optB88-vdW//r2SCAN+rVV10 predicts that H2 adsorbed on a full inhibitor layer of bis(dimethylamino)dimethylsilane (bound by SiMe2(NMe2)2 → SiC6H17N2* + ½ H2; 0.7 per nm²) on bare Co(0001) surface (1.47 nm² periodic slab model) (remark: r2SCAN+rVV10 missed its lab check on layers' densities and losses; includes a rearrangement of the surface) has a molecular adsorption energy (negative if bound) of -0.06 eV. RPBE gives Ti segregated to the coincidence interface between Cu(001) and TiN(001) (one solute per 0.83 nm² of interface, lattice-matched at 13:9 surface cells with a 33.7° twist, mismatch strain of 1.5% and 1.5% taken up by TiN) (remark: not checked against measurements; an idealized interface, with no sites tried inside the TiN) a segregation energy from a substitutional site in bulk Cu (negative if bound) (most stable site) of -1.17 eV.